DFT results

1. Ni₅GeSi (space group P4/mmm), (110)-plane biaxial strain: +1%: r²SCAN volume 11.6 A^3/atom
2. TlYbSe₂ (space group P6₃/mmc), lattice parameters set to CsYbSe₂ values: HSE06 average nearest-neighbor distance ⟨d_NN⟩ 3.039 Å, mean distance between the thallium site and the 6 closest atoms 3.530 Å
3. Ti2W3Ni (space group C2): AM05 D(E) averaged from about 0.2 eV below to about 0.2 eV above E_F 0.931 states/eV per atom
4. CrFeIr₂ (space group Pmmm): r²SCAN (remark: doubtful: it relaxed to a cell whose proportions differ from the given one's by over 8%) M_orb for the most magnetic atomic species 0.078 Bohr magnetons, Poisson's ratio from the Hill-averaged bulk and shear moduli 0.296, polycrystalline longitudinal elastic wave velocity v_l 5.028 km/s, speed of sound (shear waves, polycrystal) 2.707 km/s, Debye temperature derived from elastic moduli 377.5 K
5. ScCuZnAl (space group F4̄3m): HSE12 (remark: without LO-TO splitting) top zone-centre optical mode 270 cm⁻¹
6. PdPt5 (space group C2/m), at 5 GPa: PBEsol volume 14.7 A^3/atom
7. IrCo₂NiGe₄ (space group Pm): PBEsol mass density 10.07 g/cm^3, average nearest-neighbor distance ⟨d_NN⟩ 2.361 Å, lattice parameter a 5.353 Å, lattice constant b 3.367 Å, unit-cell edge length c 6.029 Å, cell angle beta (conventional cell) 90.05 degrees
8. ordered Ba₀.₅Sr₀.₅SO₄ (space group P3̄m1): LMBJ (remark: doubtful) hole effective mass (harmonic mean over directions) 3.685 m0
9. V4Co5Sb5 (space group I-4), -1% biaxial strain in the (100) plane: r²SCAN (remark: doubtful) hole effective mass (harmonic mean over directions) 1.570 m0
10. MoAsF6 (space group R-3): PBEsol magnetic moment 0.38 μB per atom
11. PtCo₃Al₄ (space group Im3̄m): LDA volume 11.8 A^3/atom
12. NaCuFeTeSe (space group P3m1): PBEsol D(E) averaged from about 0.4 eV below to about 0.4 eV above E_F 0.719 states/eV per atom, spin polarization near the Fermi level -65.68 %, largest atomic spin magnetic moment 3.087 Bohr magnetons